First-principles data

C6H8B2O4 [P-1, triclinic], ε_biax = +2.4% in the (010) plane, all other strains zero
functional: HSE06+D3
remark: doubtful
orientationally averaged effective hole mass (harmonic average): 1.739 m_e